[HSE06] HgS (Cm): calculated band gap = 0.46 eV [observed: HgS (red HgS, P3121): band gap 2.1 eV]
[HSE06] SnTe3 (P4/nmm): calculated band gap = 0.00 eV
[PBEsol] GaCoTaLi(110) slab (F-43m), 8.3 Å thick film: calculated band gap = 0.00 eV
[SG4] Ga4Au2Sc3(001) slab (C2/m), 21.9 Å thick film: calculated band gap = 0.00 eV
[HISS+SOC] PbAt2 (R-3m), atomically thin sheet, 2L: calculated band gap = 1.18 eV
[HSE06] PdPtSc2, (110)-oriented slab, ca. 9 Å thick, outermost palladium exchanged for lithium: calculated band gap = 0.00 eV
[HSE06] AgCa2(100) slab (I4/mmm), 9.2 Å thick film: calculated band gap = 0.00 eV
[r2SCAN] InRh2Fe(110) slab (Fm-3m), 4.4 Å thick film: calculated band gap = 0.00 eV
[LDA] CdMg2S2Se(010) slab (Cmc21), 10.7 Å thick film: calculated band gap = 2.22 eV
[r²SCAN+SOC] Al2Cu2Pt (P3m1): calculated band gap = 0.00 eV
[r²SCAN+rVV10] MgCN2 (P63/mmc): calculated band gap = 4.13 eV
[r2SCAN] WNb3C4 (R-3m): calculated band gap = 0.00 eV
[HSE06] Nb2Ta8Zr, (001)-oriented slab, slab thickness of about 7 Å, indexed in the ordered cell, Ta atoms nearest the surface replaced with W: calculated band gap = 0.00 eV
[r2SCAN] Ag3In (I4/mmm), (100) surface, 8.3 Å film: calculated band gap = 0.00 eV
[HSE06+D3] W2Nb2O11 (R-3m), atomically thin sheet, layer number N = 1: calculated band gap = 3.83 eV
[PBEsol] BeCdSe2 (I-42d), (110) surface, 4.0 Å film: calculated band gap = 2.67 eV
[LC-ωPBE] AlGa2AsTe3 (Cm): calculated band gap = 5.48 eV
[HISS] Ga4TeSeS2 (Pm), sheet, 1 layer: calculated band gap = 2.60 eV
[PBEsol+DMFT] NiPd2Sb6 (P-31m): calculated band gap = 0.00 eV
[r2SCAN] MgAuSb, (110) film, about 11 Å thick (on the ordered crystal's own axes), with Sn for the outermost Mg: calculated band gap = 0.00 eV
[HSE03] Sn2Se3 (Pnma): calculated band gap = 0.71 eV
[HSE06] Ir2FeMg(110) slab (Fm-3m), 8.5 Å thick film: calculated band gap = 0.00 eV
[HSE12s] GaY6As2, (10-10)-oriented slab, slab thickness of about 14 Å, indexed in the ordered cell, Y atoms nearest the surface replaced with La: calculated band gap = 0.00 eV
[HISS+SOC] BaGaGeH (P3m1), (11-20) surface, 6.5 Å film: calculated band gap = 0.53 eV
[AM05] Co2PtNi4 (Imm2), (010) surface, 8.7 Å film: calculated band gap = 0.00 eV
[HSE12] Ni4Co4Mn(100) slab (I4/mmm), 14.8 Å thick film: calculated band gap = 0.00 eV
[HSE06] Ca4S3(10-11) slab (R-3m), 10.2 Å thick film: calculated band gap = 0.00 eV
[vdW-DF] In2Ca(11-20) slab (P63/mmc), 4.9 Å thick film: calculated band gap = 0.00 eV
[HSE06] La4CaN4 (I4/m): calculated band gap = 0.00 eV
[HSE06] Au5Sc(10-10) slab (P-62m), 4.3 Å thick film: calculated band gap = 0.00 eV
[PBEsol] ScNa2SbSeS3 (Pm): calculated band gap = 1.25 eV
[r2SCAN] ZnCoFeTi3 (I4/mmm) (remark: doubtful): calculated band gap = 0.00 eV